According to HSE06, the Ag$_{2}$HgGeS$_{3}$Se (010) surface [Cm] (4.0 Å film) has a mean nearest-neighbour distance of 2.272 Å, a slab thickness between the outermost nuclei of 3.909 Å and a separation of the closest pair of atoms of 2.122 Å.
At the r2SCAN level, FePd$_{4}$Ni$_{3}$ [C2/m] shows a mean density of states in a window of roughly ±0.4 eV centred on E$_{F}$ of 0.923 states/eV per atom, an electron spin polarization in an energy window around E$_{F}$ of -66.81 % and a maximum atom-resolved spin moment of 3.337 Bohr magnetons.
According to r2SCAN+SOC, a neutral titanium-on-palladium antisite defect (site 3 of 5) in ZrTiPd$_{14}$ [P4/mmm] (32-atom cell, from the pure elements) (remark: doubtful: it includes the strain energy of another functional's geometry) has a formation energy of -2.26 eV.
At the PBEsol+SOC level, the Y$_{2}$ScAu (100) surface [Imm2] (7.1 Å film) shows a mean density of states in a window of roughly ±0.2 eV centred on E$_{F}$ of 1.156 states/eV per atom.
According to r2SCAN, the YCuAs$_{2}$ (100) surface [I4/mmm] (5.8 Å film) has a mean density of states in a window of roughly ±0.2 eV centred on E$_{F}$ of 0.482 states/eV per atom.
According to r2SCAN+D3(BJ), Sn substituting for Bi (site 2 of 2) in Bi3Se4 [R-3m] (1 in 12) has a mean density of states in a window of roughly ±0.4 eV centred on E$_{F}$ of 0.318 states/eV per atom.
At the vdW-DF level, a neutral missing tantalum atom (site 2 of 2) in Ta$_{2}$Nb$_{2}$MoSe$_{10}$ [R3m] (45-atom cell) shows a mean density of states in a window of roughly ±0.4 eV centred on E$_{F}$ of 0.580 states/eV per atom.
At the r2SCAN level, a (110) film of CdO (about 11 Å thick) shows an ionization energy of 4.91 eV.